First-principles data

Task: estimate the r2SCAN+U result for the yttrium aluminum chromium oxide Y<sub>2</sub>AlCrO<sub>6</sub> [P2<sub>1</sub>/c].
Answer: mass density 5.53 g/cc and ΔE vs. competing phases 3 meV atom⁻¹

Q: What does r2SCAN+U+rVV10 (on a learned potential's structures, which DFT didn't relax again where its forces were small, with any size correction from that potential's own relaxations) give for vanadyl molybdate (VMoO<sub>5</sub>) [P4/n]?
A: The migration energy E<sub>m</sub> of Cu_i along the easiest route is 0.5 eV.

Q: What does r2SCANh give for the lithium cobalt manganese oxide LiCoMnO<sub>4</sub> [P4<sub>1</sub>22]?
A: The enthalpy of formation is -1.92 eV/atom.

Q: What does r2SCAN give for the Nb-Au compound NbAu<sub>2</sub> [I4/mmm]?
A: The mass density is 15.43 g/cc, the cohesive energy (E<sub>coh</sub>) is 4.57 eV/atom and the Fermi-level density of states is 0.61 per eV per atom.